Computed values

- rhombohedral Al1 N5 Sc4 [R-3m, rhombohedral], [11-20] axis strained uniaxially by -1.5%: LDA (VWN) (remark: doubtful: the gap is so narrow that the bands may be crossed or inverted) calculated band gap 0.08 eV
- monoclinic Ge3 O8 Sn5 [Cm, monoclinic], at 1 gigapascals: HSE06@PBE calculated band gap 2.10 eV
- hexagonal Al2 N1 P1 [P-6m2, hexagonal]: vdW-DF-cx average volume per atom 19.6 Å3/atom
- cubic BaTiO3, [001] axis strained uniaxially by -1%: GW (G₀W₀@PBE) calculated band gap 3.09 eV [lab value: unstrained BaTiO3 (Pm-3m): band gap 3.41 eV (thermal gap from high-temperature equilibrium conductivity (above 600 C), conductivity minimum vs PO2)]
- Ni4GeSi3 [Pm], +2.4% biaxial strain in the (001) plane: PET-OMat-S (machine-learned potential) elastic strain energy 9.612 meV per atom, average in-plane stress (σ_xx + σ_yy)/2 (tensile > 0) 4.911 GPa
- tetragonal Ag2 Mg1 O4 Si1 [I-4, tetragonal]: MS2 (remark: doubtful) direction-averaged hole mass m_h (harmonic mean) 2.323 m0
- trigonal Bi1 Ge2 Sb1 Se5 [P3m1, trigonal]: rev-vdW-DF2 average volume per atom 25.6 Å3/atom
- LiGaVS4 [Imma]: SevenNet-l3i5 (machine-learned potential) modulus of rigidity (Hill average) 17.47 GPa, Young's modulus E in the Hill approximation 47.66 GPa